{"formula": "rhombohedral AlCu3Ag4", "sg": "R3m", "case": "Ag-site In (site 1 of 4), 1 out of 16", "xc": "r2SCAN", "substitution energy [eV]": -0.2}
{"formula": "monoclinic TaLi3O4(010) surface", "sg": "C2/m", "case": "film thickness 6.1 Å", "xc": "PBEsol", "ionisation energy [eV]": 6.8}
{"formula": "triclinic TiCsSeS2(100) surface", "sg": "P-1", "case": "film thickness 16.1 Å", "xc": "PBEsol", "ionisation energy [eV]": 5.1}
{"formula": "trigonal Bi4Mg5Sr", "sg": "P-3m1", "case": "neutral missing Mg atom (6-fold site), 40-atom simulation cell, with respect to the elemental phases", "xc": "LDA", "remark": "doubtful: it includes the strain energy of another functional's geometry", "formation enthalpy [eV]": 1.5}